* Zr2Zn2Al (space group P4/mbm): r2SCAN lightness (L*) 79, CIELAB a* -3, b* 5, CIE 1976 a,b chroma 5
* MgHf2Ir2 (space group P4/mbm): r2SCAN lightness (L*) 72, CIELAB a* 1, b* -3, CIE 1976 a,b chroma 3
* Sr2Rh2Cu3 (space group #12): r2SCAN lightness (L*) 78, CIELAB a* 1, b* 3, CIE 1976 a,b chroma 3
* La2RuRh3P4 (space group #115): r2SCAN lightness (L*) 73, CIELAB a* 0.00, b* 3, CIE 1976 a,b chroma 3
* Nb2InC (space group #160): r2SCAN lightness (L*) 74, CIELAB a* 2, b* -1, CIE 1976 a,b chroma 3
* YAu6Zn6 (space group Immm): r2SCAN lightness (L*) 87, CIELAB a* -2, b* 3, CIE 1976 a,b chroma 3
* BaPtGe2 (space group #63): r2SCAN lightness (L*) 72, CIELAB a* 2, b* 1, CIE 1976 a,b chroma 2
* ErIrGe (space group Pnma): r2SCAN lightness (L*) 71, CIELAB a* -2, b* 0.00, CIE 1976 a,b chroma 2
* La2Pd3Ge5 (space group #72): r2SCAN lightness (L*) 77, CIELAB a* 1, b* 2, CIE 1976 a,b chroma 2
* Nb2Ru5ZnB2 (space group P4/mbm): r2SCAN lightness (L*) 79, CIELAB a* 0.00, b* 0.00, CIE 1976 a,b chroma 0.00
* PdCu (space group #166): r2SCAN lightness (L*) 84, CIELAB a* 0.00, b* 5, CIE 1976 a,b chroma 5
* ScMgGa2 (space group #63): r2SCAN lightness (L*) 79, CIELAB a* 1, b* -1, CIE 1976 a,b chroma 2
* CaW2Al4 (space group #139): r2SCAN lightness (L*) 73, CIELAB a* -1, b* 3, CIE 1976 a,b chroma 3
* Li3AuHg2In3 (space group #189): r2SCAN lightness (L*) 85, CIELAB a* -3, b* -2, CIE 1976 a,b chroma 4
* RuAl6 (space group Cmcm): r2SCAN lightness (L*) 82, CIELAB a* -1, b* 0.00, CIE 1976 a,b chroma 1
* Ag2Ga6Al (space group #146): r2SCAN lightness (L*) 93, CIELAB a* 0.00, b* 0.00, CIE 1976 a,b chroma 0.00
* Mg2Hf2Ir3 (space group #166): r2SCAN lightness (L*) 76, CIELAB a* -2, b* 12, CIE 1976 a,b chroma 13
* Sc6C2AsSe3 (space group #12): r2SCAN lightness (L*) 69, CIELAB a* -2, b* 5, CIE 1976 a,b chroma 5
* Ba3Al5 (space group #194): r2SCAN lightness (L*) 77, CIELAB a* 2, b* -2, CIE 1976 a,b chroma 2
* TaCo4Al3 (space group I4/mmm): r2SCAN lightness (L*) 73, CIELAB a* 1, b* -3, CIE 1976 a,b chroma 3
* Nb3CrMn2 (space group #123): r2SCAN lightness (L*) 82, CIELAB a* -1, b* -1, CIE 1976 a,b chroma 2
* SrMg4Ga4 (space group #137): r2SCAN lightness (L*) 86, CIELAB a* 0.00, b* 1, CIE 1976 a,b chroma 1
* La3IrPt (space group #12): r2SCAN lightness (L*) 68, CIELAB a* 7, b* -1, CIE 1976 a,b chroma 7
* Ti8PdZn3 (space group #123): r2SCAN lightness (L*) 81, CIELAB a* -2, b* 6, CIE 1976 a,b chroma 7